Simulation summary

Task: estimate the DFT (PBE) result for Cd2STe [P-4m2, No. 115].
Answer: ρ_calc 5.154 g cm⁻³, average nearest-neighbor distance ⟨dNN⟩ 2.672 Å, a-axis lattice constant 4.447 Å, unit cell dimension c 6.263 Å and average first-shell bond length around the Cd site 2.619 Å